DFT (r2SCAN) gives half-Heusler LiZnAs a longitudinal e_max of 0.79 C/m2, a longitudinal piezoelectric d constant maximised over direction of 7.6 pC/N, a largest shear piezoelectric strain coefficient of 13.2 pC/N, a hydrostatic piezoelectric strain coefficient (magnitude) of 0.0 pC/N, a largest longitudinal piezoelectric voltage constant of 50.7 mV m/N and a max. thickness-mode k² of 3.3 %. r²SCAN+rVV10 and r²SCAN predicts that cubic Ag3TaSe4 (P-43m) has a longitudinal e_max of 0.07 C/m2, a longitudinal piezoelectric d constant maximised over direction of 6.0 pC/N, a largest shear piezoelectric strain coefficient of 10.5 pC/N, a hydrostatic piezoelectric strain coefficient (magnitude) of 0.0 pC/N, a largest longitudinal piezoelectric voltage constant of 122 mV m/N and a max. thickness-mode k² of 0.3 %. DFT (r2SCAN) gives monoclinic Li2B6O9F2 (Cc) a longitudinal e_max of 0.36 C/m2, a max. thickness-mode k² of 3.5 %, a max. thickness-shear k² of 4.3 % and a thin-film piezo coefficient e31f (max.) of 0.34 C/m2. r²SCAN+rVV10 and r²SCAN predicts that rhombohedral BiInSe2 (R3m) has a longitudinal e_max of 2.85 C/m2, a longitudinal piezoelectric d constant maximised over direction of 86.8 pC/N, a largest shear piezoelectric strain coefficient of 82.0 pC/N, a hydrostatic piezoelectric strain coefficient (magnitude) of 63.7 pC/N, a largest longitudinal piezoelectric voltage constant of 120 mV m/N and a max. thickness-mode k² of 30.4 %. DFT (r2SCAN) predicts that tetragonal Ag2BeSnS4 (I-42m) has a longitudinal e_max of 0.21 C/m2, a longitudinal piezoelectric d constant maximised over direction of 3.6 pC/N, a largest shear piezoelectric strain coefficient of 7.6 pC/N, a hydrostatic piezoelectric strain coefficient (magnitude) of 0.0 pC/N, a largest longitudinal piezoelectric voltage constant of 42.8 mV m/N and a max. thickness-mode k² of 0.5 %. DFT (r2SCAN) predicts that hexagonal La3CuSnS7 (P63) has a longitudinal e_max of 1.48 C/m2, a longitudinal piezoelectric d constant maximised over direction of 64.3 pC/N, a largest shear piezoelectric strain coefficient of 69.1 pC/N, a hydrostatic piezoelectric strain coefficient (magnitude) of 15.5 pC/N, a largest longitudinal piezoelectric voltage constant of 225 mV m/N and a max. thickness-mode k² of 17.8 %. DFT (r2SCAN) gives monoclinic RbSbB2O6 (Cc) a longitudinal e_max of 0.27 C/m2, a longitudinal piezoelectric d constant maximised over direction of 2.0 pC/N, a largest shear piezoelectric strain coefficient of 3.8 pC/N, a hydrostatic piezoelectric strain coefficient (magnitude) of 0.6 pC/N, a largest longitudinal piezoelectric voltage constant of 32.9 mV m/N and a max. thickness-mode k² of 0.6 %. DFT (r2SCAN) gives monoclinic ScP3O9 (Cc) a longitudinal e_max of 0.15 C/m2, a longitudinal piezoelectric d constant maximised over direction of 2.1 pC/N, a largest shear piezoelectric strain coefficient of 2.6 pC/N, a hydrostatic piezoelectric strain coefficient (magnitude) of 2.8 pC/N, a largest longitudinal piezoelectric voltage constant of 38.4 mV m/N and a max. thickness-mode k² of 0.6 %. DFT (r2SCAN) predicts that tetragonal Ti3Pt4Bi2Sb2 (I-42m) has a longitudinal e_max of 0.42 C/m2, a longitudinal piezoelectric d constant maximised over direction of 3.9 pC/N, a largest shear piezoelectric strain coefficient of 7.2 pC/N, a hydrostatic piezoelectric strain coefficient (magnitude) of 0.0 pC/N, a largest longitudinal piezoelectric voltage constant of 18.3 mV m/N and a max. thickness-mode k² of 0.4 %. DFT (r2SCAN) gives orthorhombic Sr2InAlO5 (Cmc21) a longitudinal e_max of 0.75 C/m2, a longitudinal piezoelectric d constant maximised over direction of 11.0 pC/N, a largest shear piezoelectric strain coefficient of 10.0 pC/N, a hydrostatic piezoelectric strain coefficient (magnitude) of 6.5 pC/N, a largest longitudinal piezoelectric voltage constant of 107 mV m/N and a max. thickness-mode k² of 6.0 %. DFT (r2SCAN) gives trigonal SrTiTeO6 (P312) a longitudinal e_max of 0.01 C/m2, a longitudinal piezoelectric d constant maximised over direction of 0.2 pC/N, a largest shear piezoelectric strain coefficient of 1.3 pC/N, a hydrostatic piezoelectric strain coefficient (magnitude) of 0.0 pC/N, a largest longitudinal piezoelectric voltage constant of 1.2 mV m/N and a max. thickness-mode k² of 0.0 %. DFT (r2SCAN) predicts that half-Heusler TiPdSn has a longitudinal e_max of 0.32 C/m2, a longitudinal piezoelectric d constant maximised over direction of 2.5 pC/N, a largest shear piezoelectric strain coefficient of 4.3 pC/N, a hydrostatic piezoelectric strain coefficient (magnitude) of 0.0 pC/N, a largest longitudinal piezoelectric voltage constant of 10.3 mV m/N and a max. thickness-mode k² of 0.2 %. DFT (r2SCAN) predicts that orthorhombic Ga2GeO4 (Ama2) has a longitudinal e_max of 0.75 C/m2, a longitudinal piezoelectric d constant maximised over direction of 19.5 pC/N, a largest shear piezoelectric strain coefficient of 40.4 pC/N, a hydrostatic piezoelectric strain coefficient (magnitude) of 12.3 pC/N, a largest longitudinal piezoelectric voltage constant of 251 mV m/N and a max. thickness-mode k² of 11.1 %. DFT (r2SCAN) predicts that trigonal LaAlWO6 (P312) has a longitudinal e_max of 0.07 C/m2, a longitudinal piezoelectric d constant maximised over direction of 3.5 pC/N, a largest shear piezoelectric strain coefficient of 20.8 pC/N, a hydrostatic piezoelectric strain coefficient (magnitude) of 0.0 pC/N, a largest longitudinal piezoelectric voltage constant of 15.2 mV m/N and a max. thickness-mode k² of 0.0 %. DFT (r2SCAN) predicts that Ga2GeS (I-42d) has a longitudinal e_max of 0.51 C/m2, a longitudinal piezoelectric d constant maximised over direction of 5.1 pC/N, a largest shear piezoelectric strain coefficient of 9.5 pC/N, a hydrostatic piezoelectric strain coefficient (magnitude) of 0.0 pC/N, a largest longitudinal piezoelectric voltage constant of 36.4 mV m/N and a max. thickness-mode k² of 1.4 %. r²SCAN+rVV10 and r²SCAN predicts that tetragonal MgCdZn2Se4 (I-42m) has a longitudinal e_max of 0.18 C/m2, a longitudinal piezoelectric d constant maximised over direction of 3.1 pC/N, a largest shear piezoelectric strain coefficient of 6.1 pC/N, a hydrostatic piezoelectric strain coefficient (magnitude) of 0.0 pC/N, a largest longitudinal piezoelectric voltage constant of 39.0 mV m/N and a max. thickness-mode k² of 0.4 %. DFT (r2SCAN) predicts that tetragonal LaYSb2O8 (I-4) has a longitudinal e_max of 0.14 C/m2, a longitudinal piezoelectric d constant maximised over direction of 1.7 pC/N, a largest shear piezoelectric strain coefficient of 3.4 pC/N, a hydrostatic piezoelectric strain coefficient (magnitude) of 0.0 pC/N, a largest longitudinal piezoelectric voltage constant of 9.7 mV m/N and a max. thickness-mode k² of 0.1 %. DFT (r2SCAN) predicts that wurtzite-stannite Cu2ZnSiSe4 has a longitudinal e_max of 0.06 C/m2, a longitudinal piezoelectric d constant maximised over direction of 0.7 pC/N, a largest shear piezoelectric strain coefficient of 1.1 pC/N, a hydrostatic piezoelectric strain coefficient (magnitude) of 0.3 pC/N, a largest longitudinal piezoelectric voltage constant of 7.6 mV m/N and a max. thickness-mode k² of 0.0 %. r²SCAN+U+rVV10 and HSE06 predicts that trigonal MoOF (P3m1) has a longitudinal e_max of 0.28 C/m2, a longitudinal piezoelectric d constant maximised over direction of 6.0 pC/N, a largest shear piezoelectric strain coefficient of 8.1 pC/N, a hydrostatic piezoelectric strain coefficient (magnitude) of 5.8 pC/N, a largest longitudinal piezoelectric voltage constant of 152 mV m/N and a max. thickness-mode k² of 3.5 %. DFT (r2SCAN) predicts that orthorhombic Ba3ZnB5O10(PO4) (Pmn21) has a longitudinal e_max of 0.30 C/m2, a longitudinal piezoelectric d constant maximised over direction of 5.2 pC/N, a largest shear piezoelectric strain coefficient of 10.1 pC/N, a hydrostatic piezoelectric strain coefficient (magnitude) of 0.2 pC/N, a largest longitudinal piezoelectric voltage constant of 63.7 mV m/N and a max. thickness-mode k² of 1.0 %. DFT (r2SCAN) predicts that sodalite-type Sr4Al6O12S has a longitudinal e_max of 0.75 C/m2, a longitudinal piezoelectric d constant maximised over direction of 9.7 pC/N, a largest shear piezoelectric strain coefficient of 16.8 pC/N, a hydrostatic piezoelectric strain coefficient (magnitude) of 0.0 pC/N, a largest longitudinal piezoelectric voltage constant of 104 mV m/N and a max. thickness-mode k² of 4.7 %. DFT (r2SCAN) predicts that monoclinic Al2Se3 (Cc) has a longitudinal e_max of 0.14 C/m2, a longitudinal piezoelectric d constant maximised over direction of 2.9 pC/N, a largest shear piezoelectric strain coefficient of 5.4 pC/N, a hydrostatic piezoelectric strain coefficient (magnitude) of 4.0 pC/N, a largest longitudinal piezoelectric voltage constant of 44.9 mV m/N and a max. thickness-mode k² of 0.5 %. DFT (r2SCAN) predicts that monoclinic AgScV2O7 (C2) has a longitudinal e_max of 0.34 C/m2, a longitudinal piezoelectric d constant maximised over direction of 6.9 pC/N, a largest shear piezoelectric strain coefficient of 18.6 pC/N, a hydrostatic piezoelectric strain coefficient (magnitude) of 1.2 pC/N, a largest longitudinal piezoelectric voltage constant of 65.0 mV m/N and a max. thickness-mode k² of 0.6 %. DFT (r2SCAN) gives tetragonal ScTaSi2O8 (I-4m2) a longitudinal e_max of 0.50 C/m2, a longitudinal piezoelectric d constant maximised over direction of 2.0 pC/N, a largest shear piezoelectric strain coefficient of 4.2 pC/N, a hydrostatic piezoelectric strain coefficient (magnitude) of 0.0 pC/N, a largest longitudinal piezoelectric voltage constant of 16.6 mV m/N and a max. thickness-mode k² of 0.5 %. DFT (r2SCAN) gives rhombohedral CaMgSc4S8 (R3m) a longitudinal e_max of 0.46 C/m2, a longitudinal piezoelectric d constant maximised over direction of 9.1 pC/N, a largest shear piezoelectric strain coefficient of 14.7 pC/N, a hydrostatic piezoelectric strain coefficient (magnitude) of 0.6 pC/N, a largest longitudinal piezoelectric voltage constant of 85.2 mV m/N and a max. thickness-mode k² of 2.1 %. DFT (r2SCAN) gives Ba2Ti11O24 (P1) a longitudinal e_max of 0.70 C/m2, a longitudinal piezoelectric d constant maximised over direction of 7.2 pC/N, a largest shear piezoelectric strain coefficient of 11.8 pC/N, a hydrostatic piezoelectric strain coefficient (magnitude) of 2.2 pC/N, a largest longitudinal piezoelectric voltage constant of 20.8 mV m/N and a max. thickness-mode k² of 0.5 %. DFT (r2SCAN) predicts that cubic TmNiSb (F-43m) has a longitudinal e_max of 0.36 C/m2, a longitudinal piezoelectric d constant maximised over direction of 3.0 pC/N, a largest shear piezoelectric strain coefficient of 5.2 pC/N, a hydrostatic piezoelectric strain coefficient (magnitude) of 0.0 pC/N, a largest longitudinal piezoelectric voltage constant of 17.2 mV m/N and a max. thickness-mode k² of 0.4 %. PBEsol+U gives CaCoRuO6 (P312) a longitudinal e_max of 0.51 C/m2, a longitudinal piezoelectric d constant maximised over direction of 6.1 pC/N, a largest shear piezoelectric strain coefficient of 14.1 pC/N, a hydrostatic piezoelectric strain coefficient (magnitude) of 0.0 pC/N, a largest longitudinal piezoelectric voltage constant of 26.7 mV m/N and a max. thickness-mode k² of 0.5 %. r²SCAN+rVV10 and HSE06 gives hexagonal CsCuCl3 (P6122) a longitudinal e_max of 0.00 C/m2, a longitudinal piezoelectric d constant maximised over direction of 0.0 pC/N, a largest shear piezoelectric strain coefficient of 2.6 pC/N, a hydrostatic piezoelectric strain coefficient (magnitude) of 0.0 pC/N, a largest longitudinal piezoelectric voltage constant of 0.0 mV m/N and a max. thickness-mode k² of 0.0 %. r²SCAN+rVV10 and r²SCAN gives triclinic BOS (P1) a longitudinal e_max of 0.19 C/m2, a max. thickness-mode k² of 5.9 % and a thin-film piezo coefficient e31f (max.) of 0.50 C/m2. DFT (r2SCAN) predicts that Sr4Al6O12Te (I-43m) has a longitudinal e_max of 0.28 C/m2, a longitudinal piezoelectric d constant maximised over direction of 2.8 pC/N, a largest shear piezoelectric strain coefficient of 4.9 pC/N, a hydrostatic piezoelectric strain coefficient (magnitude) of 0.0 pC/N, a largest longitudinal piezoelectric voltage constant of 36.1 mV m/N and a max. thickness-mode k² of 0.7 %. DFT (r2SCAN) gives monoclinic Cu3GaAl2Se6 (C2) a longitudinal e_max of 0.04 C/m2, a longitudinal piezoelectric d constant maximised over direction of 0.4 pC/N, a largest shear piezoelectric strain coefficient of 0.9 pC/N, a hydrostatic piezoelectric strain coefficient (magnitude) of 0.0 pC/N, a largest longitudinal piezoelectric voltage constant of 5.1 mV m/N and a max. thickness-mode k² of 0.0 %.